Relaxed structures from a DFT study of Ge on Al's site at the Al core of the 90° Shockley partial in AlSb (F-43m)

They can include metastable forms and reference structures, such as a clean host or a free molecule. Learned potentials proposed many of the starting structures, and made any amorphous part.

The defect in the dipole's cell (Al287GeSb288, charge +1), relaxed in r2SCAN:
576
Lattice="21.3824 -21.4636 0.0156 23.9224 21.4636 -0.0279 0 0 17.4789" pbc="T T T"
Sb 22.248 -18.336 0.012
Al 24.747 -17.432 0.014
Sb 24.634 -14.756 0.009
Sb 17.072 -14.743 0.011
Al 19.601 -13.848 0.013
Sb 11.959 -11.174 0.022
Sb 19.563 -11.166 0.01
Al 22.092 -10.28 0.007
Sb 22.128 -7.6 0.009
Sb 29.622 -7.618 0.001
Al 32.134 -6.757 0.023
Al 9.371 -6.673 0.016
Al 17.094 -6.699 0.003
Al 24.653 -6.703 0.005
Sb 32.194 -4.08 0.023
Sb 9.271 -3.992 0.017
Sb 17.23 -4.017 0.003
Sb 24.783 -4.022 0.004
Al 4.172 -3.12 0.014
Al 19.8 -3.132 0.002
Al 27.311 -3.115 -0.004
Sb 20.182 -0.469 0
Al 1.229 0.455 0.025
Sb 23.038 3.128 -0.001
Sb 38.589 3.089 0.014
Sb 15.631 3.259 0.008
Al 25.576 4.042 -0.001
Al 41.113 4.041 -0.009
Al 18.156 4.062 0.009
Sb 18.192 6.72 0.01
Sb 25.693 6.716 0.002
Sb 33.329 6.652 0.036
Al 20.7 7.606 0.002
Al 28.23 7.603 0.008
Al 35.873 7.579 0.003
Sb 13.216 10.253 -0.013
Sb 20.724 10.274 0.007
Sb 28.268 10.284 0.003
Al 15.72 11.119 0.03
Al 23.229 11.183 -0.002
Al 30.801 11.177 0.016
Sb 23.187 13.859 -0.006
Sb 30.771 13.863 -0.003
Al 18.185 14.671 -0.008
Al 25.698 14.759 -0.009
Sb 25.581 17.435 -0.019
Al 20.547 18.313 -0.018
Sb 3.781 -0.454 0.093
Al 8.684 0.443 0.065
Al 33.307 3.948 0.091
Sb 15.693 13.777 0.076
Al 34.714 -3.281 0.216
Ge 15.061 0.68 0.323
Sb 35.248 -0.67 0.736
Al 12.675 0.661 1.417
Sb 37.893 -0.666 1.933
Sb 13.314 -3.903 2.013
Sb 11.957 3.181 2.038
Al 13.26 -6.612 2.116
Al 15.947 -3.072 2.146
Sb 31.344 -0.503 2.131
Al 26.477 0.467 2.109
Al 7.066 4.08 2.141
Al 9.472 7.633 2.119
Sb 18.488 -18.32 2.194
Al 21.002 -17.417 2.198
Sb 20.873 -14.744 2.194
Sb 28.364 -14.724 2.17
Al 15.757 -13.888 2.197
Al 23.386 -13.854 2.192
Sb 15.751 -11.184 2.19
Sb 23.344 -11.179 2.189
Sb 30.829 -11.18 2.167
Al 33.347 -10.362 2.184
Al 18.292 -10.279 2.198
Al 25.853 -10.277 2.19
Al 10.695 -10.235 2.211
Sb 33.338 -7.715 2.189
Sb 18.333 -7.587 2.204
Sb 25.882 -7.605 2.188
Sb 10.706 -7.52 2.199
Al 20.879 -6.705 2.195
Al 28.394 -6.724 2.182
Sb 5.492 -3.994 2.207
Sb 21.014 -4.023 2.202
Sb 28.494 -4.047 2.181
Al 38.259 -3.308 2.191
Al 31.005 -3.179 2.203
Al 23.56 -3.114 2.185
Al 8.017 -3.042 2.24
Sb 16.544 -0.424 2.244
Sb 23.915 -0.446 2.17
Al 5.104 0.462 2.248
Al 19.062 0.47 2.201
Al 42.793 0.477 2.153
Sb 4.608 3.117 2.181
Sb 19.314 3.132 2.203
Sb 26.842 3.13 2.173
Al 37.185 3.897 2.196
Al 21.828 4.037 2.191
Al 29.421 4.001 2.182
Al 14.396 4.16 2.182
Sb 37.136 6.616 2.18
Sb 21.932 6.708 2.189
Sb 29.508 6.69 2.186
Sb 14.456 6.796 2.182
Al 16.971 7.609 2.198
Al 24.447 7.619 2.187
Al 32.064 7.565 2.231
Sb 16.976 10.262 2.21
Sb 24.485 10.295 2.186
Sb 32.092 10.273 2.201
Al 19.473 11.159 2.192
Al 27.007 11.196 2.186
Sb 19.431 13.826 2.191
Sb 26.98 13.877 2.18
Al 21.922 14.74 2.18
Al 29.505 14.786 2.185
Sb 21.801 17.413 2.168
Al 24.289 18.33 2.164
Sb 23.93 21.001 2.171
Al 35.831 -6.862 2.302
Sb 34.538 3.037 2.326
Sb 35.794 -4.21 2.429
Sb 7.711 -0.368 2.402
Al 33.791 0.456 2.66
Sb 12.804 -0.414 3.925
Al 38.905 0.457 4.236
Sb 14.507 -7.518 4.338
Al 12.16 -3.018 4.258
Sb 27.591 -0.456 4.333
Sb 41.49 -0.461 4.276
Al 30.097 0.462 4.259
Sb 15.569 3.128 4.333
Al 41.108 4.031 4.343
Al 10.741 4.111 4.274
Sb 10.725 6.767 4.286
Al 20.547 18.334 4.346
Sb 22.256 -18.332 4.381
Al 24.756 -17.43 4.383
Sb 17.069 -14.754 4.376
Sb 24.629 -14.76 4.377
Al 19.599 -13.857 4.378
Al 27.127 -13.864 4.37
Sb 11.962 -11.184 4.388
Sb 19.566 -11.176 4.376
Sb 27.077 -11.198 4.371
Al 22.093 -10.287 4.374
Al 29.58 -10.329 4.357
Al 14.489 -10.231 4.364
Sb 29.574 -7.675 4.367
Sb 22.131 -7.608 4.374
Al 32.094 -6.897 4.374
Al 24.651 -6.704 4.371
Al 17.067 -6.646 4.377
Al 9.453 -6.545 4.39
Sb 32.09 -4.261 4.364
Sb 39.484 -4.105 4.405
Sb 24.778 -4.028 4.367
Sb 17.163 -3.946 4.387
Sb 9.48 -3.809 4.391
Al 4.146 -3.13 4.38
Al 19.762 -3.107 4.38
Al 27.3 -3.128 4.363
Sb 3.781 -0.46 4.372
Sb 20.135 -0.445 4.446
Al 1.254 0.464 4.353
Al 15.28 0.454 4.43
Al 22.704 0.46 4.383
Sb 23.05 3.126 4.372
Sb 30.668 3.094 4.394
Sb 38.564 3.116 4.362
Sb 8.247 3.253 4.354
Al 18.072 4.022 4.38
Al 25.588 4.037 4.361
Sb 33.325 6.641 4.443
Sb 18.176 6.691 4.381
Sb 25.707 6.718 4.365
Al 13.216 7.639 4.369
Al 20.684 7.589 4.374
Al 28.244 7.617 4.366
Al 35.874 7.566 4.374
Sb 13.21 10.286 4.373
Sb 20.715 10.258 4.372
Sb 28.294 10.308 4.365
Al 15.729 11.106 4.404
Al 23.219 11.173 4.371
Al 30.83 11.225 4.376
Sb 15.713 13.754 4.446
Sb 23.179 13.848 4.365
Sb 30.839 13.931 4.363
Al 18.186 14.69 4.386
Al 25.688 14.749 4.361
Sb 25.563 17.423 4.35
Al 33.293 3.935 4.511
Al 34.51 -3.307 4.607
Al 8.819 0.661 4.687
Sb 34.008 -0.685 5.145
Al 11.183 0.658 5.761
Sb 31.35 -0.674 6.312
Sb 11.922 3.161 6.433
Sb 30.834 -11.187 6.539
Sb 15.771 -11.149 6.545
Sb 18.343 -7.575 6.549
Al 13.256 -6.599 6.543
Sb 13.312 -3.888 6.536
Al 30.956 -3.305 6.538
Sb 37.901 -0.512 6.473
Al 26.452 0.483 6.538
Al 42.777 0.462 6.465
Al 14.408 4.047 6.528
Sb 14.441 6.71 6.537
Al 9.484 7.617 6.491
Sb 26.969 13.857 6.544
Al 21.923 14.747 6.548
Al 29.491 14.759 6.542
Sb 21.804 17.426 6.534
Al 24.295 18.34 6.535
Sb 23.956 21.016 6.508
Sb 18.464 -18.332 6.559
Al 20.985 -17.43 6.565
Sb 20.861 -14.753 6.567
Sb 28.365 -14.718 6.569
Al 23.378 -13.865 6.564
Al 15.8 -13.839 6.561
Sb 23.332 -11.189 6.563
Al 18.307 -10.26 6.556
Al 25.842 -10.292 6.554
Al 33.341 -10.334 6.574
Al 10.697 -10.237 6.572
Sb 33.334 -7.684 6.584
Sb 25.861 -7.623 6.559
Sb 10.707 -7.524 6.569
Al 35.84 -6.853 6.64
Al 28.375 -6.762 6.555
Al 20.888 -6.701 6.556
Sb 28.442 -4.097 6.556
Sb 5.467 -4.029 6.555
Sb 21.021 -4.025 6.552
Al 38.221 -3.194 6.567
Al 7.979 -3.064 6.559
Al 23.565 -3.117 6.553
Al 15.922 -3.035 6.605
Sb 23.925 -0.452 6.56
Sb 7.38 -0.444 6.649
Al 4.891 0.452 6.601
Al 18.836 0.457 6.626
Sb 4.604 3.128 6.555
Sb 19.281 3.112 6.563
Sb 26.822 3.144 6.556
Al 21.804 4.019 6.552
Al 29.385 4.034 6.553
Al 37.281 4.019 6.582
Al 7.072 4.086 6.567
Sb 21.926 6.696 6.556
Sb 29.495 6.714 6.56
Sb 37.194 6.704 6.557
Al 16.946 7.584 6.567
Al 24.444 7.603 6.551
Al 32.046 7.597 6.598
Sb 16.968 10.243 6.586
Sb 24.482 10.281 6.552
Sb 32.086 10.295 6.568
Al 19.471 11.137 6.558
Al 27.004 11.178 6.551
Sb 19.442 13.801 6.556
Sb 35.807 -4.2 6.719
Sb 34.743 3.088 6.701
Sb 16.228 -0.365 6.777
Al 35.472 0.501 7.024
Sb 11.156 -0.434 8.275
Al 11.79 -3.032 8.621
Al 39.153 0.447 8.605
Al 30.354 0.457 8.614
Al 10.748 4.103 8.627
Sb 24.636 -14.756 8.748
Al 27.124 -13.819 8.741
Sb 19.56 -11.159 8.749
Sb 27.092 -11.155 8.74
Al 14.498 -10.26 8.735
Al 22.09 -10.276 8.747
Al 29.605 -10.288 8.724
Sb 14.538 -7.565 8.706
Sb 22.124 -7.595 8.749
Sb 29.623 -7.62 8.739
Al 17.092 -6.686 8.743
Al 24.649 -6.7 8.745
Sb 39.477 -4.13 8.724
Sb 17.223 -4.007 8.741
Sb 24.778 -4.019 8.744
Al 19.79 -3.124 8.743
Al 27.306 -3.114 8.736
Sb 20.164 -0.464 8.742
Sb 27.758 -0.453 8.661
Sb 41.658 -0.468 8.686
Al 22.692 0.463 8.726
Sb 8.307 3.12 8.72
Sb 23.034 3.127 8.741
Sb 30.699 3.114 8.711
Sb 15.646 3.263 8.739
Al 25.571 4.041 8.739
Al 41.114 4.042 8.731
Al 18.136 4.089 8.747
Sb 18.208 6.741 8.75
Sb 25.692 6.715 8.742
Sb 10.716 6.754 8.674
Al 13.22 7.604 8.719
Al 20.71 7.62 8.742
Al 28.228 7.603 8.747
Al 35.873 7.581 8.742
Sb 13.216 10.253 8.727
Sb 20.73 10.285 8.747
Sb 28.268 10.284 8.742
Al 23.233 11.189 8.737
Sb 23.19 13.864 8.733
Sb 30.772 13.863 8.737
Al 18.185 14.672 8.732
Al 25.7 14.762 8.73
Sb 25.583 17.437 8.72
Al 20.547 18.314 8.722
Sb 22.248 -18.336 8.751
Al 24.747 -17.433 8.752
Sb 17.072 -14.742 8.751
Al 19.6 -13.843 8.753
Sb 11.959 -11.172 8.762
Al 32.135 -6.76 8.763
Al 9.371 -6.669 8.756
Sb 32.195 -4.082 8.763
Sb 9.276 -3.99 8.756
Al 4.174 -3.119 8.752
Sb 3.783 -0.453 8.831
Al 8.666 0.434 8.792
Al 1.23 0.455 8.763
Sb 38.59 3.089 8.753
Al 33.306 3.949 8.83
Sb 33.329 6.653 8.776
Al 15.72 11.12 8.77
Al 30.8 11.177 8.755
Sb 15.693 13.778 8.815
Al 34.715 -3.282 8.956
Al 15.101 0.679 9.069
Sb 35.248 -0.671 9.476
Al 12.73 0.663 10.126
Sb 37.894 -0.666 10.673
Sb 13.319 -3.892 10.755
Al 26.471 0.467 10.849
Sb 11.941 3.169 10.789
Sb 18.49 -18.32 10.933
Al 21.003 -17.417 10.937
Sb 20.873 -14.743 10.932
Sb 28.367 -14.725 10.908
Al 15.757 -13.885 10.936
Al 23.387 -13.854 10.93
Sb 15.751 -11.181 10.928
Sb 23.344 -11.178 10.927
Sb 30.83 -11.181 10.906
Al 33.349 -10.366 10.926
Al 18.289 -10.271 10.939
Al 25.853 -10.277 10.928
Sb 33.339 -7.718 10.93
Sb 18.328 -7.578 10.947
Sb 25.881 -7.605 10.926
Sb 10.707 -7.519 10.938
Al 20.874 -6.7 10.936
Al 28.394 -6.725 10.92
Al 13.26 -6.599 10.855
Sb 5.492 -3.995 10.945
Sb 21.007 -4.018 10.944
Sb 28.493 -4.047 10.919
Al 38.26 -3.309 10.931
Al 31.004 -3.18 10.941
Al 15.96 -3.064 10.905
Al 23.553 -3.112 10.927
Sb 31.342 -0.504 10.868
Sb 23.907 -0.445 10.911
Al 42.796 0.477 10.893
Sb 4.607 3.116 10.919
Sb 19.304 3.121 10.931
Sb 26.84 3.13 10.912
Al 37.185 3.897 10.935
Al 21.814 4.032 10.93
Al 29.42 4.001 10.921
Al 7.065 4.078 10.875
Al 14.381 4.156 10.884
Sb 37.136 6.617 10.919
Sb 21.932 6.705 10.928
Sb 29.508 6.69 10.925
Sb 14.455 6.793 10.926
Al 9.475 7.632 10.855
Al 16.967 7.611 10.933
Al 24.445 7.617 10.927
Sb 24.485 10.295 10.925
Sb 32.093 10.273 10.94
Al 19.473 11.161 10.931
Al 27.007 11.195 10.925
Sb 19.431 13.828 10.931
Sb 26.98 13.877 10.919
Al 21.923 14.742 10.92
Al 29.505 14.786 10.924
Sb 21.802 17.415 10.907
Al 24.29 18.331 10.903
Sb 23.935 21.003 10.912
Al 10.695 -10.233 10.951
Al 35.832 -6.862 11.042
Al 8.017 -3.043 10.978
Sb 16.549 -0.446 11.018
Al 5.105 0.461 10.988
Al 19.043 0.45 10.961
Al 32.063 7.565 10.97
Sb 16.977 10.264 10.95
Sb 7.708 -0.37 11.141
Sb 34.538 3.037 11.064
Sb 35.795 -4.211 11.169
Al 33.79 0.456 11.398
Sb 12.762 -0.41 12.659
Al 12.155 -3.009 12.996
Sb 41.491 -0.461 13.015
Al 30.098 0.462 12.997
Al 38.905 0.457 12.975
Sb 15.557 3.122 13.05
Al 10.732 4.122 12.991
Sb 10.721 6.775 13.03
Sb 22.258 -18.332 13.121
Al 24.758 -17.432 13.123
Sb 17.069 -14.754 13.114
Sb 24.63 -14.761 13.116
Al 19.599 -13.857 13.116
Al 27.128 -13.865 13.108
Sb 11.961 -11.184 13.127
Sb 19.566 -11.176 13.114
Sb 27.077 -11.199 13.109
Al 22.093 -10.287 13.113
Al 29.58 -10.329 13.095
Al 14.488 -10.231 13.103
Sb 29.574 -7.675 13.106
Sb 22.131 -7.608 13.111
Sb 14.506 -7.519 13.076
Al 32.094 -6.896 13.113
Al 24.651 -6.704 13.109
Al 17.066 -6.647 13.132
Al 9.451 -6.546 13.127
Sb 32.09 -4.261 13.103
Sb 39.484 -4.105 13.145
Sb 24.778 -4.028 13.105
Sb 17.158 -3.948 13.149
Sb 9.479 -3.813 13.13
Al 4.147 -3.13 13.119
Al 19.757 -3.105 13.127
Al 27.3 -3.128 13.101
Sb 3.789 -0.458 13.118
Sb 27.592 -0.456 13.07
Al 1.26 0.464 13.096
Al 22.71 0.46 13.135
Sb 23.049 3.126 13.109
Sb 30.669 3.094 13.132
Sb 38.565 3.116 13.101
Sb 8.241 3.256 13.093
Al 18.062 4.016 13.1
Al 25.588 4.037 13.1
Al 41.109 4.031 13.082
Sb 18.173 6.686 13.115
Sb 25.707 6.718 13.105
Al 13.217 7.633 13.11
Al 20.681 7.586 13.109
Al 28.244 7.617 13.106
Al 35.874 7.566 13.113
Sb 13.211 10.281 13.118
Sb 20.714 10.257 13.11
Sb 28.293 10.307 13.105
Al 15.729 11.105 13.143
Al 23.218 11.173 13.11
Al 30.83 11.224 13.115
Sb 23.179 13.848 13.104
Sb 30.838 13.93 13.102
Al 18.186 14.69 13.126
Al 25.687 14.749 13.101
Sb 25.563 17.424 13.09
Al 20.548 18.334 13.085
Sb 20.144 -0.444 13.2
Al 15.239 0.45 13.154
Al 33.293 3.935 13.25
Sb 33.325 6.641 13.182
Sb 15.713 13.753 13.187
Al 34.51 -3.307 13.346
Al 8.81 0.665 13.426
Sb 34.008 -0.685 13.883
Al 11.174 0.661 14.491
Sb 31.351 -0.673 15.05
Sb 37.9 -0.512 15.211
Al 42.777 0.462 15.204
Sb 11.902 3.165 15.161
Al 14.39 4.025 15.237
Al 9.48 7.623 15.23
Sb 23.956 21.016 15.248
Sb 18.465 -18.332 15.298
Al 20.986 -17.431 15.304
Sb 20.862 -14.755 15.305
Sb 28.363 -14.717 15.31
Al 23.378 -13.866 15.302
Al 15.8 -13.841 15.3
Sb 15.771 -11.152 15.284
Sb 23.333 -11.19 15.301
Sb 30.832 -11.183 15.28
Al 18.31 -10.268 15.297
Al 25.842 -10.293 15.292
Al 33.34 -10.332 15.314
Al 10.696 -10.241 15.311
Sb 33.333 -7.683 15.324
Sb 18.349 -7.586 15.292
Sb 25.862 -7.624 15.296
Sb 10.704 -7.528 15.307
Al 28.375 -6.762 15.294
Al 20.891 -6.706 15.297
Al 13.254 -6.612 15.282
Sb 28.443 -4.097 15.294
Sb 5.465 -4.029 15.294
Sb 21.027 -4.029 15.291
Sb 13.297 -3.901 15.274
Al 30.957 -3.305 15.277
Al 38.221 -3.194 15.306
Al 7.977 -3.069 15.294
Al 23.571 -3.119 15.293
Sb 23.94 -0.456 15.302
Al 4.901 0.452 15.349
Al 26.463 0.483 15.279
Sb 4.604 3.127 15.298
Sb 19.284 3.12 15.289
Sb 26.825 3.144 15.294
Al 21.812 4.022 15.289
Al 29.387 4.034 15.292
Al 37.281 4.019 15.321
Al 7.071 4.088 15.306
Sb 14.442 6.693 15.282
Sb 21.924 6.697 15.294
Sb 29.496 6.714 15.299
Sb 37.194 6.703 15.296
Al 16.944 7.576 15.3
Al 24.443 7.604 15.29
Al 32.046 7.596 15.337
Sb 16.967 10.237 15.326
Sb 24.481 10.281 15.291
Sb 32.085 10.294 15.307
Al 19.469 11.133 15.297
Al 27.003 11.178 15.29
Sb 19.441 13.798 15.296
Sb 26.968 13.857 15.283
Al 21.922 14.745 15.287
Al 29.491 14.759 15.281
Sb 21.804 17.424 15.273
Al 24.295 18.339 15.274
Al 35.839 -6.852 15.38
Al 15.898 -3.054 15.37
Sb 7.395 -0.444 15.403
Al 18.855 0.473 15.38
Sb 34.743 3.087 15.44
Sb 35.807 -4.2 15.458
Sb 16.214 -0.356 15.529
Al 35.472 0.501 15.763
Sb 11.186 -0.439 17.009
Al 39.152 0.447 17.343
Sb 14.539 -7.572 17.445
Al 11.789 -3.049 17.362
Sb 27.766 -0.454 17.402
Sb 41.656 -0.469 17.424
Al 30.359 0.457 17.354
Al 10.746 4.113 17.353
Sb 10.714 6.761 17.415
Al 27.121 -13.818 17.481
Sb 27.091 -11.155 17.48
Al 14.499 -10.267 17.475
Al 29.603 -10.286 17.465
Sb 39.476 -4.131 17.464
Al 22.709 0.464 17.463
Sb 8.309 3.125 17.463
Sb 30.701 3.114 17.45
Al 13.218 7.604 17.454
